DFT results

Crystal	System	Functional	Remark	Atomic s spin population ρ_s in the PAW sphere [electrons]	p-orbital spin population in the atom's PAW sphere [electrons]	d-projected spin population within the atomic PAW sphere [electrons]
amorphous InGaZnO4 of low density (5.53 g/cm³)	Ga atom (neighbours O at 1.81, 1.84, 1.89 and 1.91 Å; nearest metal Ga at 3.01 Å; 6.8 Å from the defect) at an O vacancy holding one H (charge 0; as H on metal; the missing O was bonded to 1 In and 2 Ga; nearest metals Ga at 1.6 Å, In at 2.1 Å, Ga at 2.4 Å, In at 3.5 Å and Zn at 3.5 Å)	HSE06 on r2SCAN geometries	a learned potential made the glass; this form is never the stable one in HSE06	0.002	0.003	0.002